Computed values

Within B2GP-PLYP-D3(BJ)//ωB97X-D3(BJ), gaseous CoEt(CO)4 (name: tetracarbonyl(ethyl)cobalt) (remark: not checked against measurements; spin-contaminated) is found to have a vertical detachment energy of the isomerized anion of 1.91 eV.